Compound  Space group  Case  Functional  Remark  Result
monoclinic CsPbAs  Cm  K on the Cs site, sublattice concentration 1/12  DFT-PBEsol  -  energy of substitution 0.13 eV
Mn2FePtNiPd7  Cm  -  HSE12s  -  magnetic moment 1.33 Bohr magnetons per atom
tetragonal CaPt2AlGe  P4/nmm  (100) face, 8.2 Å thick  DFT (LDA)  doubtful: it includes the strain energy of another functional's geometry  surface formation energy 1.25 J/m2
AuBS2  P21  -  DFT (LDA)  -  hole effective mass (harmonic mean over directions) 0.667 m₀